B3PW91 predicts that β-HfMo2O8 in C2/c (+2% biaxial strain in the (001) plane, other dimensions held) has a computed smallest direct gap of 4.689 eV. LDA+U gives lithium niobate-type MgTiO3 (-1% uniaxial strain along [11-20]) a computed smallest direct gap of 4.047 eV. Experimentally, unstrained MgTiO3 (R-3) has a band gap of 3.7 eV (298 K). HSEsol gives Hf2ZrTiO8 (hafnium zirconium titanium oxide) in Cmm2 (+2.4% biaxial strain in the (001) plane, other dimensions held) a computed smallest direct gap of 4.243 eV, an energy relative to the unstrained cell of 19.90 meV/atom and a mean in-plane stress, positive in tension of 10.55 GPa. HSE06 gives ordered GaP0.8Sb0.2 in Imm2 (-0.5% biaxial strain in the (100) plane) a computed smallest direct gap of 1.404 eV, an energy relative to the unstrained cell of 0.604 meV/atom and a mean in-plane stress, positive in tension of -0.893 GPa. HSEsol predicts that BiTeF in P63mc has a computed smallest direct gap of 1.908 eV. r2SCAN+SOC predicts that monoclinic InTaO4 (-1% uniaxial strain along [010]) has a computed smallest direct gap of 4.420 eV. r2SCAN0 gives HfZrGe2O8 in Cmmm a computed smallest direct gap of 4.353 eV. SCAN predicts that Rb2AsOF5 in I4mm (+1% biaxial strain in the (110) plane) has a computed smallest direct gap of 4.067 eV.